First-principles data

[r²SCAN+rVV10] KZr2Se4 in Pnma, #62: mass density = 5.13 g cm⁻³, energy above the convex hull of competing phases = 37 meV per atom, cohesive energy of the solid = 4.98 eV atom⁻¹, density of states at the Fermi energy = 0.52 per eV per atom
[r²SCAN+U] KFeSiO4 in Cc: mass density = 2.91 g cm⁻³, energy above the convex hull of competing phases = -13 meV per atom
[r²SCAN] magnesium hafnate (MgHfO3) in R-3, #148: mass density = 7.29 g cm⁻³, energy above the convex hull of competing phases = 60 meV per atom, cohesive energy of the solid = 6.76 eV atom⁻¹
[r²SCAN] Y2ZnGa2O7 in Pnnm: mass density = 5.58 g cm⁻³, energy above the convex hull of competing phases = 45 meV per atom, cohesive energy of the solid = 5.69 eV atom⁻¹